First-principles data

Compound  System  Functional  Remark  Result
monoclinic β-Ga2O3 (C2/m) with 1.11% of the O atoms replaced by Cl (6.3×10²⁰ cm⁻³)  periodic array of neutral dopants, site beside 3 Ga (1 of them tetrahedral), at the undoped r2SCAN lattice, no spin-orbit coupling  TASK on r2SCAN geometries  not checked against measurements  height of the Fermi level above the conduction band bottom for rigid-band doping of the pure crystal to the same free-electron density 0.773 eV; DOS at the Fermi level in the rigid-band approximation (undoped host, same electron density) 1.4e+21 per eV per cm³
4H-SiC (P63mc) with a substitutional P concentration of 3.0×10²¹/cm³ (6.25% of Si lattice sites)  periodic array of neutral dopants, site beside 4 C (quasi-cubic), at the undoped r2SCAN lattice, site symmetry 3m, no spin-orbit coupling  LAK on r2SCAN geometries  not checked against measurements; another form is close in energy, and other methods may prefer it  Fermi level relative to the conduction band minimum of the undoped host at the same electron concentration with a jellium background 0.541 eV
monoclinic β-Ga2O3 (C2/m) with 1.67% of the O atoms replaced by Cl (9.5×10²⁰ cm⁻³)  periodic array of neutral dopants, site beside 3 Ga (1 of them tetrahedral), at the undoped r2SCAN lattice, no spin-orbit coupling  r²SCAN  not checked against measurements  height of the Fermi level above the conduction band bottom for rigid-band doping of the pure crystal to the same free-electron density 1.043 eV; DOS at the Fermi level in the rigid-band approximation (undoped host, same electron density) 1.7e+21 per eV per cm³
3C-SiC (F-43m) with Bi on 3.7% of the C sites (1.8×10²¹ cm⁻³)  periodic array of neutral dopants, at the undoped r2SCAN lattice, no spin-orbit coupling  HSE06 on r2SCAN geometries  not checked against measurements  Fermi level relative to the conduction band minimum 0.649 eV
Zr-doped ZnO (P63mc, 6.25% of Zn sites substituted, 2.6×10²¹ cm⁻³)  periodic array of neutral dopants, at the undoped r2SCAN lattice, no spin-orbit coupling  LAK on r2SCAN geometries  not checked against measurements  Fermi level relative to the conduction band minimum of the undoped host at the same electron concentration with a jellium background 2.400 eV
I-doped ZnO (P63mc, 6.25% of O sites substituted, 2.6×10²¹ cm⁻³)  periodic array of neutral dopants, at the undoped r2SCAN lattice, no spin-orbit coupling  TASK on r2SCAN geometries  not checked against measurements  Fermi level relative to the conduction band minimum of the undoped host at the same electron concentration with a jellium background 1.741 eV
bulk Si (Fd-3m) containing Bi_Si defects at a site fraction of 1.85% (9.2×10²⁰ cm⁻³)  periodic array of neutral dopants, at the undoped r2SCAN lattice, no spin-orbit coupling  TASK on r2SCAN geometries  not checked against measurements  Fermi level relative to the conduction band minimum of the undoped host at the same electron concentration with a jellium background 0.270 eV
cubic SiC (3C, F-43m) with 3.7% of the carbon atoms replaced by phosphorus (1.8×10²¹ cm⁻³)  periodic array of neutral dopants, at the undoped r2SCAN lattice, no spin-orbit coupling  LAK on r2SCAN geometries  not checked against measurements  Fermi level relative to the conduction band minimum 0.673 eV